First-principles data

PBEsol ΔSCF on r2SCAN geometries gives a Ta atom (bonded to 6 C at 2.20 to 2.27 Å; 4.4 Å into the electrode from the electrode's outer plane) in a stack of m-HfO<sub>2</sub>(001) between two TaC(001) contacts (remark: atoms' shifts narrowly missed their lab check; one small model of the interface) a Ta 4f binding-energy shift from gaseous TaF<sub>5</sub> (Fermi-level reference for the solid, vacuum-level reference for the gas) of -11.61 eV, a relative Ta 4f binding energy (mean line inside the electrode set to zero) of -0.01 eV, an initial-state contribution to the Ta 4f core-level shift relative to the mean line inside the electrode of -0.01 eV and a final-state contribution to the Ta 4f core-level shift relative to the mean line inside the electrode of 0.00 eV.

LAK gives N on O's site in a stack of amorphous HfO2 between W(110) electrodes with 6.2 more O per nm² (1.3 Å from the electrode's outer plane at interface 1, at a site bonded to 1 Hf + 2 W, 8.8×10¹³ per cm²) (remark: one site in one model; not checked against measurements) an E<sub>f</sub> at the electrode's E<sub>F</sub> (N<sub>2</sub> and O<sub>2</sub> molecule references) of 2.16 eV.